compound  system  functional  remark  harmonic frequency ω [cm-1]
Si0.5Ge0.5(100)-(2×1), with one H on each dimer atom  gain peak (mostly the antisymmetric deformation of CH3 bonded to C) in the infrared difference spectrum (after less before, reacting groups only, field normal to the surface, 20 cm-1 line width) of the step Si-H* + Hf(NEtMe)4 → Si-Hf(NEtMe)3* + HNEtMe, 1.2 nm² cell  r²SCAN+rVV10  one random arrangement of the alloy; the product may have lower forms  1463